At the r2SCAN level, Y₈Ta₈Pt₄₈C [I4mm] (spin polarization neglected) shows a mean atomic volume of 16.4 Å³ per atom.
At the r2SCAN+rVV10 level, Y₅Al₂Bi [I4/mcm] shows a mean atomic volume of 27.3 Å³ per atom.
At the r2SCAN level, La₂Ir [I4/m] shows a mean atomic volume of 38.7 Å³ per atom.
At the r2SCAN level, PrTi6Sb7O24 [P1] shows a mean atomic volume of 13.2 Å³ per atom.